Simulation summary

crystal  space group  method  result
FeMn2MoO6  P1  HSE06  calculated electronic band gap 1.21 eV
ErAl2Ge2  P-3m1  r2SCAN  average QTAIM atomic volume of Er 16.9 Å³; average QTAIM atomic volume of Al 9.1 Å³; average QTAIM atomic volume of Ge 33.3 Å³
Ca2Cu2HfS5  C2/m  r2SCAN  single-crystal elastic constant C11 111 GPa; single-crystal elastic constant C12 42.5 GPa; single-crystal elastic constant C13 47.1 GPa; single-crystal elastic constant C22 163 GPa; single-crystal elastic constant C23 32.9 GPa; single-crystal elastic constant C33 85.8 GPa
C2N3OZr6  C2/m  r2SCAN  average QTAIM atomic volume of Zr 11.7 Å³; average QTAIM atomic volume of C 14.1 Å³; average QTAIM atomic volume of O 12.2 Å³; average QTAIM atomic volume of N 12.9 Å³
Al3CoGe2Zr3  P-62m  r2SCAN  g(EF) 0.38 per eV per atom
C9H6FeO8  P-1  r2SCAN+rVV10  formation energy from the elements -0.55 eV per atom
Cl4Cs2CuLi  Fddd  r2SCAN+rVV10  5p orbital population per Cs atom (occupied states) 6.0; normalized first moment of the occupied Cs 5p projected density of states about the VBM -8.43 eV; 3d orbital population per Cu atom (occupied states) 9.9; normalized first moment of the occupied Cu 3d projected density of states about the VBM -0.53 eV; 3p orbital population per Cl atom (occupied states) 5.7; normalized first moment of the occupied Cl 3p projected density of states about the VBM -3.59 eV
Sr2Rh2ZnGa  Ibam  r2SCAN  first-neighbor distance r(Rh–Ga) 2.50 Å; first-neighbor distance r(Rh–Zn) 2.57 Å; first-neighbor distance r(Sr–Zn) 3.23 Å
O12Rb2SiTe3  R-3m  r2SCAN  formation energy from the elements -1.60 eV per atom
Fe2CoAlC  P4/mmm  r2SCAN  ρλ along the worst axis 23.1 ×10⁻¹⁶ Ω m²
F6MnNaRb2  I4/mmm  GW (G0W0 from r2SCAN)  calculated min. direct gap 4.89 eV; calculated band gap including spin-orbit coupling 4.84 eV; VBM splitting between the two spin channels 3.18 eV; abs(E_CBM↑ − E_CBM↓) 1.69 eV; Z(VBM) 0.76; renormalisation factor Z at the conduction-band minimum 0.74
Mn4NbPt  F-43m  r2SCAN  ħω_p (intraband, unscreened) 2.20 eV; lowest plasmon energy 10.91 eV; plasmonic figure of merit −ε′/ε″ at 633 nm 0.01; solar absorptance of an opaque sample 39 %; T_lum (film thickness 10 nm) 15 %; interband ε2 averaged over 800–2500 nm 47